First-principles data

compound & symmetry & method & mean atoms-in-molecules (AIM) basin volume for Sr [Å^3] & mean atoms-in-molecules (AIM) basin volume for Fe [Å^3] & mean atoms-in-molecules (AIM) basin volume for Pt [Å^3] & mean atoms-in-molecules (AIM) basin volume for O [Å^3] \\
\hline
Sr$_{3}$Fe$_{2}$PtO$_{9}$ & P$\bar{3}$m1, no. 164 & r2SCAN+U & 15.6 & 6.9 & 11.1 & 12.0 \\